{"compound": "two-HF pathway for Si–N cleavage of the silicon nitride model cluster SiF3-NHSiH3 in water", "system": "microsolvated by 3 additional H2O, c(preassociated etchant) = 1 mol/L, associative path", "method": "PBE0-D3(BJ)/SMD//B3LYP-D4", "remark": "this method missed its lab check", "relative Gibbs energy of the pre-reactive complex (25 °C, separated reactants as zero) [kJ/mol]": 25.0, "first transition-state free energy with respect to infinitely separated reactants (silicon–fluorine bond formation and hydrogen transfer, 25 °C) [kJ/mol]": 32.3, "relative free energy ΔG of the adduct IM1 at 25 °C (separated reactants taken as zero) [kJ/mol]": 8.6, "free energy of intermediate 2 (an adduct) with respect to the isolated reactants at 25 °C [kJ/mol]": -15.2, "ΔG‡ of TS3 for Si–F formation with H transfer at 25 °C, measured from the separated reactants [kJ/mol]": -0.6, "Gibbs free energy of the third intermediate (adduct) relative to the separated reactants at 25 °C [kJ/mol]": -54.8}
{"compound": "clean Si(001)-(2×1) apart from the reaction site", "system": "reaction CH2* → CH* + H* (decomposition of an adsorbed fragment; the group's H moves to a surface Si atom that is two bonds from its site) bridging the two atoms of one dimer (Si and Si), 2.36 nm² simulation cell", "method": "r²SCAN+rVV10", "remark": "this method missed its lab check on barriers", "activation energy E_a [eV]": 2.27, "energy barrier of the reverse step [eV]": 1.68}
{"compound": "gas-phase dissociation BMe2(NMe2) → BMe2 + NMe2", "method": "PBE0-D3(BJ)//ωB97X-D3(BJ)", "remark": "not checked against measurements", "D_0 [eV]": 5.08}
{"compound": "the aqueous equilibrium [In(H2O)6]³⁺ + C5HF6O2⁻ ⇌ [In(C5HF6O2)(H2O)4]²⁺ + 2 H2O", "system": "ligand, in any protonation state: hexafluoroacetylacetonate", "method": "ωB97M-V/C-PCM//B3LYP-D4 with no outer waters", "remark": "the same calculation in ωB97M-V/SMD missed its lab check", "log10 K_assoc at T = 25 °C": 12.8}
{"compound": "the gas-phase ion-pair formation e⁻ + MgH(OiPr) → MgH⁻ + OiPr⁺ (rearranged) + e⁻", "method": "r²SCAN-D4//ωB97X-D3(BJ)", "remark": "not checked against measurements", "E_th (thermochemical, 0 K) [eV]": 8.92}
{"compound": "4-layer stack of InSe in AbbA CaaC AbbA BccB stacking", "system": "stacking order: bottom → top, anions: uppercase", "method": "rev-vdW-DF2 with spin-orbit coupling", "remark": "not checked against measurements", "average electrostatic potential at the atoms of layer 2 relative to those of layer 1 (layers numbered from the bottom) [mV]": 32.2, "average electrostatic potential at the atoms of layer 3 relative to those of layer 2 (layers numbered from the bottom) [mV]": -9.4, "average electrostatic potential at the atoms of layer 4 relative to those of layer 3 (layers numbered from the bottom) [mV]": -29.3}
{"compound": "interstitial O near the interface of SiO2 on Si(001) under 1.5% biaxial compression", "system": "0.1 Å deep in the Si from interface 1, bonds to 2 Si at charge 0 vs. 2 Si at charge -2", "method": "HISS", "remark": "one site in one model; shallow levels aren't counted", "single stable charge state over the full range of E_F in the Si gap [e]": 0.00}
{"compound": "near-interface oxygen vacancy in a-La2O3/a-SiO2", "system": "1.8 Å into the amorphous La2O3 from interface 1, total charge 0, reaction: the O vacancy + H2 → 2 H on its cations", "method": "hybrid DFT (HSE06)", "remark": "one path at one site in one model; the products have a lower arrangement; not checked against measurements", "formation energy of the final state from the neutral site and gas-phase H2 [eV]": -2.14}
{"compound": "amorphous indium gallium zinc oxide with an atomic ratio of In:Ga:Zn = 10:1:1", "system": "O atom (bonded to 3 In and 1 Zn; 3.36 Å from the defect) at interstitial H (charge -1; as H on metal; nearest metals In at 1.8 Å, In at 2.0 Å, Ga at 3.2 Å, In at 3.3 Å and Zn at 3.5 Å)", "method": "DFT (r2SCAN)", "remark": "not checked against measurements; a learned potential made the glass; usually not the lowest form at this charge; without the cell's charged background, about 0.2 eV higher per unit of positive charge; with the core hole its sign may differ", "O 1s BE shift (initial state only) vs. mean O BE of the defect-free film [eV]": -0.37, "O 1s binding energy shift in the initial-state approximation, relative to the same atom without the defect [eV]": -0.06}
{"compound": "low-density amorphous structure of InGaZnO4 at 5.53 grams per cubic centimetre", "system": "Ga atom (bonded to 4 O; to 5 O without the defect; 2.45 Å from the defect) at an O vacancy holding one H (charge -1; as H on metal; the missing O was bonded to 1 In, 2 Ga and 1 Zn; nearest metals Ga at 1.8 Å, In at 2.5 Å, Ga at 2.5 Å, Zn at 2.7 Å and Zn at 2.9 Å)", "method": "HSE06 on r²SCAN geometries", "remark": "such values missed their lab check; a learned potential made the glass; it may ionize in a larger cell; metals trap two of the electrons, and in HSE06 such forms are almost never as stable as charge +1; includes a lasting rearrangement of the glass", "quadrupole interaction constant C_Q of the ⁷¹Ga nucleus [MHz]": 20.5}
{"compound": "CH3CCHCCH3 adsorbed on Al-terminated RuAl(100)", "method": "RPBE//rev-vdW-DF2", "remark": "the same calculation in rev-vdW-DF2 missed its lab check", "energy of formation from CH4(g) and H2(g) [eV]": 5.89}
{"compound": "aqueous hydrolysis of the silicon model compound SiH2(OH)-SiF3 at the Si-Si bond", "system": "3 additional explicit water molecules, pure water, associative pathway, not the lowest one found", "method": "ωB97M-V/SMD//B3LYP-D4", "remark": "this method missed its lab check; the vibrations don't confirm a saddle", "activation free energy at 25 °C (largest rise from the reactants or any earlier minimum) [kJ/mol]": 53.9}
{"compound": "amorphous indium gallium zinc oxide with an atomic ratio of In:Ga:Zn = 1:1:2", "system": "O atom (bonded to 1 In, 1 Ga and 3 Zn; to 1 In, 1 Ga and 2 Zn without the defect; 2.91 Å from the defect) at an O vacancy (charge 0; the missing O was bonded to 1 In, 1 Ga and 2 Zn; nearest metals Ga at 1.7 Å, Zn at 1.7 Å, In at 1.8 Å, Zn at 2.3 Å and In at 3.4 Å)", "method": "LAK on r²SCAN geometries", "remark": "such values missed their lab check; a learned potential made the glass", "NQCC C_Q for ¹⁷O [MHz]": -0.98}
{"compound": "gaseous tris(dimethylamido)(isopropyl)tin (Sn(iPr)(NMe2)3)", "system": "Sn atom (bonded to 3 N and C), free molecule", "method": "PBEsol ΔSCF on r²SCAN+rVV10 geometries", "remark": "its calibration, in a metal, may not carry over", "Sn 3d5/2 BE (vs. E_vac, one-point calibration to experiment) [eV]": 491.12}
{"compound": "Ni2Ga", "space_group": "P63/mmc, No. 194", "system": "structure optimized with r2SCAN", "method": "DFT (r2SCAN)", "remark": "the lattice has imaginary phonons at 295 K in one or more functionals", "resistivity–mean free path product for transport along a, constant-λ approximation [×10⁻¹⁶ Ω m²]": 9.40, "c-axis ρ₀λ figure of merit in the constant-mean-free-path approximation [×10⁻¹⁶ Ω m²]": 23.7, "ρ×λ figure of merit (constant mean free path, from the isotropic average of the conductivity tensor) [×10⁻¹⁶ Ω m²]": 11.8}
{"compound": "Zn-substituted wurtzite Al0.67Sc0.33N, 6.25% on cation sites, with 2.08% of N sites vacant to compensate", "system": "0 GPa, Al29Sc16Zn3N47 quasirandom supercell, single configuration, one polar domain", "method": "DFT (r2SCAN)", "remark": "the same calculation in r2SCAN+rVV10 missed its lab check", "piezoelectric strain constant d33 [pm/V]": 21.6, "piezoelectric strain constant d31 [pm/V]": -7.8, "piezoelectric strain constant d15 [pm/V]": -2.8, "film piezoelectric modulus d33,f under substrate clamping, along c [pm/V]": 12.08}
{"compound": "one layer of pseudomorphic Au on Ru(0001)", "method": "DFT (PBEsol)", "remark": "the added element's arrangement is assumed", "vacuum work function [eV]": 5.16}
{"compound": "orthorhombic PtSi", "method": "DFT (r2SCAN)", "remark": "not checked against measurements; the lattice has imaginary phonons at 295 K in one or more functionals", "spin-summed Fermi surface area [Å⁻²]": 18.1, "average carrier speed at the Fermi level [×10⁵ m/s]": 8.18, "density of states at the Fermi level [states/(eV atom)]": 0.221}
{"compound": "dissociation of gaseous TaF5(OH2) into TaF5 and H2O", "method": "r²SCAN-D4//ωB97X-D3(BJ)", "remark": "not checked against measurements", "D_0 [eV]": 0.89}
{"compound": "Ta2C", "space_group": "P-3m1, No. 164", "system": "V_C–H complex, H neighboring 6 Ta, incl. C vacancy formation, μ_H from H2(g), μ_C from pure C", "method": "DFT (r2SCAN)", "remark": "not checked against measurements", "solution energy without ZPE correction [eV]": 2.93, "dissolution energy including zero-point vibrational energy [eV]": 2.91}
{"compound": "otherwise H-covered Si(001)-2×1", "system": "reaction SnH3* + H* → SnH2* + H2(g) (elimination from an adsorbed fragment; the group's H leaves with the other site's H) at the two atoms of one dimer (Ge-SnH3 and Ge-H), 2.36 nm² cell", "method": "r²SCAN+rVV10", "remark": "not checked against measurements", "E_a [eV]": 1.72}
{"compound": "Al(C2H5)2F* → Al(C2H5)F* + C2H5* step on the Al-terminated (110) facet of γ-TiAl", "method": "harmonic transition-state theory on optB88-vdW//rev-vdW-DF2", "remark": "the same calculation in rev-vdW-DF2 missed its lab check on barriers", "log10 k_fwd (s⁻¹) at 200 °C": 12.2, "log10 k_fwd (s⁻¹) at 300 °C": 12.3, "log10 k_fwd (s⁻¹) at 400 °C": 12.4, "300 °C reverse rate constant per site at unit coverages, log10(k/s⁻¹)": 11.3, "log₁₀ of the surface reaction probability per collision from the gas phase at 300 °C": 0.0}
{"compound": "H-terminated In0.25Ga0.75N(0001)", "system": "reaction Mg(C5H5)2(g) + H* → MgC5H5* + C5H6(g) (exchange with a surface group; the molecule's C atom bonds to the surface group's H atom, and the rest of the molecule stays on the surface) at a surface Ga atom, fractional H surface coverage 0.75, slab supercell with 1.11 nm² surface area per side", "method": "HSE06-D3(BJ)//r²SCAN+rVV10", "remark": "not checked against measurements; one random arrangement of the alloy", "E_a (relative to an intermediate) [eV]": 1.31, "E_TS relative to separated reactants [eV]": -0.16, "reverse activation barrier with an intermediate as starting state [eV]": 0.57, "overall kinetic barrier for reaction and desorption (largest cumulative climb between any state and a later one) [eV]": 1.84}
{"compound": "the reaction WOCl4(g) → W(s) + 2 Cl2(g) + 1/2 O2(g)", "method": "rev-vdW-DF2", "remark": "this method missed its lab check, putting depositions too far uphill", "electronic energy of reaction [eV]": 7.20, "reaction free energy at 200 °C with each gas at 1 bar [eV]": 6.21, "reaction free energy at 300 °C with each gas at 1 bar [eV]": 6.02, "reaction free energy at 400 °C with each gas at 1 bar [eV]": 5.83}
{"compound": "gas-phase reaction W(NMe2)6 + NH3 → W(NH2)(NMe2)5 + HNMe2", "method": "ωB97M-V//PBE0-D3(BJ)", "remark": "not checked against measurements", "298 K reaction enthalpy [kJ/mol]": 16.6, "G(products) − G(reactants) at 298 K and 1 bar [kJ/mol]": 0.0, "G(products) − G(reactants) at 500 K and 1 bar [kJ/mol]": -10, "G(products) − G(reactants) at 700 K and 1 bar [kJ/mol]": -20}
{"compound": "methylated amorphous SiO2 (a model of SiOCH), with 2.8 Si-CH3 and 1.4 OH per nm²", "system": "reaction O-H* + MoCl5 → O-MoCl4* + HCl at a full inhibitor layer of butylphosphonic acid (bound by BuPO3H2 + OH* → PC4H10O3* + H2O; 0.7 per nm²), 1.45 nm² cell, gas at 10 Pa", "method": "transition-state theory on optB88-vdW//r²SCAN+rVV10", "remark": "not checked against measurements; one patch of a glass that a learned potential made; the slab may have a lower form; with estimated vibrations", "common logarithm of the forward reaction rate coefficient (per second, from the adsorbed state) at 400 °C": -8.3}
{"compound": "SiH2SiH2* → 2 SiH2* step on a slab of RuSi(110) (CsCl prototype) terminated by Ru/Si", "method": "harmonic transition-state theory on optB88-vdW//rev-vdW-DF2", "remark": "the same calculation in rev-vdW-DF2 missed its lab check on barriers", "300 °C reverse rate constant per site at unit coverages, log10(k/s⁻¹)": 7.2}
{"compound": "Ta + Ir system (two neutral atoms in free space)", "system": "lowest electronic state found, relative to the separated-atom limit", "method": "scalar-relativistic PBE0", "remark": "not checked against measurements; lacks spin-orbit coupling, which matters here", "interaction energy at a separation of 1.1 Å [eV]": 165.2, "interaction energy at a separation of 1.2 Å [eV]": 98.53, "interaction energy at a separation of 1.3 Å [eV]": 57.69, "interaction energy at a separation of 1.4 Å [eV]": 32.31, "interaction energy at a separation of 1.5 Å [eV]": 16.59, "interaction energy at a separation of 1.6 Å [eV]": 6.946}
{"compound": "aqueous species SnF4²⁻", "system": "seesaw-shaped, spin multiplicity 1", "method": "ωB97M-V/SMD//B3LYP-D4 with no outer waters", "q_IAO(Sn) [e]": 1.09, "mean IAO ligand charge ⟨q(F)⟩ [e]": -0.77}
{"compound": "amorphous Si3N4 with 4.3 NH2 and 4.3 NH per nm²", "system": "reaction [C5HF6O2]* + MoCl5 → Cl* + [C5HF6O2]MoCl4 at a full inhibitor layer of hexafluoroacetylacetone (enol) (bound by Hhfac + NH2* → C5HO2F6* + NH3; 1.7 per nm²), 1.16 nm² cell", "method": "rev-vdW-DF2//r²SCAN+rVV10", "remark": "not checked against measurements; its edge-sharing tetrahedra may be unusually reactive; one patch of a glass that a learned potential made; the slab has a lower form", "adsorbed-product state energy with respect to the isolated reactants [eV]": -0.24, "overall reaction energy, separated reactants to separated products [eV]": -0.20}
{"compound": "gas-phase reaction HfCpCl3 + Si(OH)(NH2)3 → Hf(OSi(NH2)3)CpCl2 + HCl", "system": "second reactant: a molecular model of a silanol on nitride; surface modeled: silicon nitride", "method": "PW6B95-D3(BJ)//ωB97X-D3(BJ)", "remark": "not checked against measurements; the saddle lies below the separated products; another of the model's groups binds in the highest saddle, which may lie too low", "singlet TS enthalpy relative to isolated reactants (T = 298 K) [kJ/mol]": -36.8}
{"compound": "MoOBr3* → MoOBr2* + Br* on Mo(110) precovered with 8.9 C/nm²", "system": "periodic surface cell of 1.12 square nanometres", "method": "harmonic transition-state theory on RPBE//rev-vdW-DF2", "remark": "the surface itself rearranges; an adsorbed state may be short-lived; the layer has a lower arrangement that the search missed; may include a further rebuilding of the surface", "log10 k_fwd (s⁻¹) at 200 °C": 12.5, "log10 k_fwd (s⁻¹) at 300 °C": 12.5, "log10 k_fwd (s⁻¹) at 400 °C": 12.5}